Computed values

At the r2SCAN level, an O atom (bonded to 1 In and 2 Ga; 3.62 Å from the defect) at interstitial H (charge +1; as a hydroxyl; nearest metals Zn at 2.3 Å, Ga at 2.4 Å, Zn at 2.8 Å, Zn at 2.9 Å and Zn at 3.1 Å) in low-density non-crystalline InGaZnO₄ (mass density 5.53 g/cm³) (remark: not checked against measurements; a learned potential made the glass; without the cell's charged background, about 0.2 eV higher per unit of positive charge; with the core hole its sign may differ) shows an initial-state O 1s binding-energy shift (relative to its element's mean in the defect-free film) of 0.17 eV and an initial-state O 1s binding-energy shift (relative to the same atom without the defect) of 0.17 eV.